[HSE] zinc-blende GaAs in F-43m, Ga on As's site next to a vacancy of As, in its lowest form at each charge: relaxation volume in charge state 0 = -6.3 Å3, biaxial strain coefficient of the defect formation energy ((001) plane, tensile positive), lowest value over all orientations, charge state 0 = 23 meV/%, maximum dE_f/dε over defect orientations for biaxial tensile strain in the (001) plane, charge state 0 = 53 meV/%, dE_f/dε for uniaxial stress ∥ [110] (ε > 0 in tension, q = 0, min. over orientations) = -49 meV/%, highest slope of formation energy vs. tensile strain among defect orientations, uniaxial stress along [110], charge 0 = 101 meV/%
[RPBE on rescaled r2SCAN geometries] TiAlN2 (titanium aluminum nitride) in I41/amd, bound I–vacancy pair, with the vacancy on the Ti site,, I next to 6 N and 3 Ti, one Al atom moved from its own site to a site of Ti, including the vacancy's formation, I taken from I2 gas, removed Ti referred to the pure element (remark: not checked against measurements): heat of solution without zero-point correction = 11.83 eV, ΔE_sol (with r2SCAN ZPE correction) = 11.86 eV
[HSE] cubic gallium phosphide, Sn-on-P substitution, charge 0, spin 1/2, about C1 symmetry, nucleus: P with 4 Ga at 2.34 to 2.37 Å, 3.94 Å from the atom with the most spin (remark: the isotropic part lacks core polarization): ³¹P Fermi contact hyperfine constant = 31.1 MHz, ³¹P dipolar HFC A_dip (A∥ = A_iso + 2A_dip) = 18.9 MHz
[transition-state theory on r2SCAN+rVV10 with rev-vdW-DF2's prefactor] Mn (isolated adatom) on TaN (cubic phase, bare (100) surface, distorted) (remark: this method missed its lab check on barriers; the slab's magnetism may be an artefact; a soft, vacancy-free slab, unlike the real crystal; the prefactor is assumed, and may be tenfold off): single-path hopping rate in the second most favourable direction at 25 °C = 1.2e+06 s⁻¹, single-path hopping rate in the second most favourable direction at 100 °C = 2.2e+07 s⁻¹, single-path hopping rate in the second most favourable direction at 250 °C = 6e+08 s⁻¹, single-path hopping rate in the second most favourable direction at 400 °C = 3.7e+09 s⁻¹
[HISS] N2 interstitial in amorphous In-Zn oxide with a cation ratio of In:Zn = 1:3, mean over near-void sites (remark: a learned potential made the glass; not checked against measurements; a lower hop is often missed; one hop doesn't show how mobile it is; the sites that gave a value needn't be typical): lowest activation barrier ΔE‡ for single-step N2 migration (charge 0) = 1.55 eV
[PBEsol + harmonic transition-state theory on rescaled r2SCAN geometries and vibrations] Ta4N5 (tantalum nitride) in I4/m, O diffusing interstitially, direction of minimum diffusivity, lying in the (001) plane (remark: not checked against measurements; most of the impurity would be trapped at vacancies, so a measured diffusivity would be lower): base-10 logarithm of the diffusivity D (m²/s) at 100 °C = -42.4, base-10 logarithm of the diffusivity D (m²/s) at 400 °C = -26.2, base-10 logarithm of the diffusivity D (m²/s) at 800 °C = -18.7, apparent activation energy of the diffusion coefficient at 400 °C = 2.69 eV, log10 of the diffusion pre-exponential factor D0 (m²/s) at 400 °C = -6.1
[r²SCAN] monoclinic gallium(III) oxide, S-on-O substitution adjacent to a Zn-on-Ga substitution, charge -1, on the O site with 3 Ga at 1.84 to 1.94 Å and the Ga site with 4 O at 1.84 to 1.87 Å, atom: Ga with 5 O at 1.94 to 2.13 Å and 1 S at 2.25 Å, 2.3 Å from the defect: Ga Bader charge q (ground state) = 1.87 e, defect-induced change in the Bader charge on gallium = -0.13 e
[ωB97X-D3(BJ)] TS of the ligand exchange W(CH3)6(g) + Zn(C2H5)2(g) → W(C2H5)(CH3)5(g) + Zn(C2H5)(CH3)(g), singlet PES, step 1/2: Zn-C internuclear distance for the bond formed in going from reactants to products = 2.67 Å, zinc-carbon bond order from Mayer analysis for the bond that the reaction forms = 0.11
[ωB97M-V//ωB97X-D3(BJ)] the gas-phase dissociative electron attachment e⁻ + NbF5(thf) → NbF4(thf) + F⁻, thf: tetrahydrofuran (remark: not checked against measurements): thermodynamic threshold (T = 0 K) = 2.03 eV
[r²SCAN] BP (F-43m) with Be replacing 1.56% of the B atoms (6.7×10²⁰ cm⁻³), periodically doped with neutral impurities, r2SCAN cell parameters from before doping, excluding SOC (remark: not checked against measurements): rms hole–defect scattering matrix element of the dopant multiplied by supercell volume Ω, for q = 0.60 Å⁻¹ at 0.33 eV from the valence band maximum = 29 eV Å³
[PBEsol on r2SCAN+rVV10 geometries] free-standing TiO2(110) (α-PbO2-type parent phase, Pbcn, No. 60, thickness of 4 cation layers), Miller indices referred to a 4.5 × 5.5 × 4.9 Å cell, 2 HF adsorbed per 35 Å² surface cell on each side (remark: not checked against measurements): specific surface energy (mean of both faces, relative to the crystal and free HF at 0 K) = -0.5 J/m², ΔE_ads per HF vs. the bare slab (exothermic if negative) = -1.650 eV
[PBE0-D3(BJ)//ωB97X-D3(BJ)] the gas-phase dissociative electron attachment e⁻ + Zr(OMe)4(SMe2) → Zr(OMe)3(SMe2) + OCH3⁻ (remark: not checked against measurements): thermodynamic threshold (T = 0 K) = 3.23 eV
[r2SCAN+rVV10] OH-terminated α-cristobalite SiO2(101) with 4.9 single Si-OH groups per nm², gain peak (mostly the O-H stretch of hydrogen-bonded OH bonded to Si; the lower in wavenumber of 2 such) in the infrared difference spectrum (after less before, reacting groups only, field normal to the surface, 20 cm-1 line width) of the step O-H* + SiMe3(OMe) → O-SiMe2(OMe)* + CH4, 1.6 nm² per periodic cell (remark: not checked against measurements; the product may have lower forms): integrated absorption intensity A gained per cell, as for one IR line of equal height = 190 km/mol
[ωB97M-V//ωB97X-D3(BJ)] protolytic ligand substitution of Ga(CH3)3(g) with CH3CH(CH3)OH(g) that produces Ga(CH3CH(CH3)O)(CH3)2(g) and releases CH4(g): Eckart tunneling correction factor for the highest transition state at 100 °C = 3.6, Eckart tunneling correction factor for the highest transition state at 200 °C = 2.2, Eckart tunneling correction factor for the highest transition state at 300 °C = 1.7, Eckart tunneling correction factor for the highest transition state at 400 °C = 1.5
[HSE06 on r2SCAN geometries] amorphous oxide of In and Ga in the atomic ratio 2:1, In atom (neighbours O at 2.14, 2.14, 2.19, 2.20 and 2.39 Å; H at 1.78 Å; nearest metal In at 2.97 Å; 1.78 Å from the defect) at interstitial H (charge -1; as H on metal; nearest metals In at 1.8 Å, In at 1.9 Å, In at 2.9 Å, In at 3.0 Å and Ga at 3.7 Å) (remark: such values missed their lab check, which had only other elements; a learned potential made the glass; usually not the lowest form at this charge): C_Q (e²qQ/h) of ¹¹⁵In = -92 MHz, η (EFG) = 0.56
[HSE] Si vacancy with added H near the interface of HfO2 on Si(001), 3.1 Å below the upper HfO2/Si(001) interface (interface 1), in the Si (remark: one site in one model; a metastable level; this method missed its lab check): trap energy ET − EV for the 0/-1 transition, referenced to the Si valence band = 0.74 eV
[r2SCAN+rVV10 on r2SCAN geometries] an extra Mg atom in amorphous Nb2O5, charge +2, Fermi level at mid-gap, mean over cells' lowest sites (remark: not checked against measurements; a learned potential made the glass; the glass settled further in some cells): solution energy with respect to elemental bulk Mg = -5.66 eV, solution energy with a gas-phase Mg atom as reference = -7.47 eV
[r²SCAN] amorphous In-Ga-Zn-O (In:Ga:Zn = 3:1:2), O atom (bonded to 1 In and 2 Ga; 2.60 Å from the defect) at interstitial H (charge -1; as a hydroxyl; nearest metals Ga at 2.4 Å, Ga at 2.5 Å, In at 2.6 Å, In at 2.7 Å and Zn at 3.2 Å) (remark: not checked against measurements; a learned potential made the glass; it may ionize in a larger cell; metals trap two of the electrons, and in HSE06 such forms are almost never as stable as charge +1; without the cell's charged background, about 0.2 eV higher per unit of positive charge; with the core hole its sign may differ): ΔEB(O 1s, initial state) with respect to the pristine-film O average = 0.58 eV, initial-state O 1s core-level binding energy shift relative to the same atom in the defect-free structure = -0.16 eV
[r²SCAN] amorphous In-Zn oxide (In:Zn = 2:1), In atom (bonded to 5 O and 1 H; to 6 O without the defect; 2.26 Å from the defect) at an O vacancy holding one H (charge -1; as H on metal; the missing O was bonded to 3 In and 1 Zn; nearest metals In at 1.8 Å, In at 2.3 Å, Zn at 2.7 Å, In at 3.7 Å and In at 3.8 Å) (remark: not checked against measurements; a learned potential made the glass; it may ionize in a larger cell; metals trap two of the electrons, and in HSE06 such forms are almost never as stable as charge +1; without the cell's charged background, about 0.2 eV higher per unit of positive charge; with the core hole its sign may differ): ΔEB(In 1s, initial state) with respect to the pristine-film In average = 0.67 eV, initial-state In 1s core-level binding energy shift relative to the same atom in the defect-free structure = 0.63 eV
[r2SCAN+rVV10] H at the coincidence interface of Cu(111) with two sheets of 2H-MoS2, one solute atom per 1.04 nm², with MoS2 strained -0.2% and -0.2% to fit a 19:12 surface-cell match at 6.6° rotation (remark: the same calculation in r2SCAN missed its lab check; an idealized interface, with no sites tried inside the MoS2): solute-induced change in the work of separation per solute atom in the Rice-Wang model, solute on the Cu side after fracture (negative = embrittling) = -0.71 eV, Δ(2γ_int), solute on the Cu fracture surface = -0.11 J/m²
[LAK on r2SCAN geometries] amorphous In-Ga-Zn-O (In:Ga:Zn = 3:2:1), In atom (bonded to 5 O and 1 H; to 6 O without the defect; 2.10 Å from the defect) at interstitial H (charge -1; as H on metal; nearest metals Ga at 1.7 Å, In at 2.1 Å, In at 2.1 Å, In at 2.9 Å and Ga at 3.2 Å) (remark: such values missed their lab check, which had only other elements; a learned potential made the glass; usually not the lowest form at this charge): C_Q (e²qQ/h) of ¹¹⁵In = 220 MHz
[r2SCAN+rVV10 on rev-vdW-DF2 geometries] adsorbate-free Au(111) surface, ordered monolayer of the alkyne C8H6 (R-C≡CH → RCC* + ½ H2, R = phenyl) (remark: not checked against measurements; without the herringbone reconstruction; a small difference, which magnifies errors): reaction energy per additional molecule as coverage goes from 3.43 to 3.92 nm⁻² (negative if favourable) = -0.1 eV, reaction energy per additional molecule as coverage goes from 3.92 to 4.58 nm⁻² (negative if favourable) = -0.6 eV
[r2SCAN+rVV10] β-Si3N4(0001) with surface group densities of 6.0 nm⁻² for NH2 and 6.0 nm⁻² for NH, etch step (*N)2(*NH)Si(CH3) + H2O(g) → (*N)2(*NH)Si(OH) + CH4(g) (H2O replacing CH3), A_cell = 1.50 nm² (remark: the saddle may be that of another motion): zero-point vibrational energy (ZPVE) correction to the barrier height from the adsorbed state = -0.10 eV, ΔZPE (separated reactants → TS) = 0.00 eV
[transition-state theory on r2SCAN+rVV10] amorphous La2Si2O7, reaction Si-O + H2 → Si-H + H-O of one molecule with one Si-O bond, at one 1.61 Å bond picked as typical, with the attacked Si bonded to 4 O, and the leaving O to 1 Si and 2 La at angles of 100° and 143° to the bond (remark: not checked against measurements; a learned potential made the glass; the search is unsure in glasses with a metal; includes the molecule's move from another atom, where it may react more easily; the attacked bond doesn't fully break; no tunnelling or back reaction): base-10 logarithm of the unimolecular rate constant in s⁻¹ for reaction of the pre-reactive complex at 400 °C = 0.6, base-10 logarithm of the unimolecular rate constant in s⁻¹ for reaction of the pre-reactive complex at 900 °C = 5.8